First-principles data

With r²SCAN+rVV10, we obtain for La2Hf2O7(110) covered by Ag(111) (remark: this method failed a lab check: work of separation) an interfacial work of separation of 0.560 J m-2.
Calculations on P4/mmm TaRu(101) on Fm-3m ZrN(100) with r²SCAN+rVV10 yield an interfacial work of separation of 2.80 J m-2, a closest atomic contact across the interface of 2.28 Å and a ΔΦ (TaRu relative to ZrN) of 2.51 eV.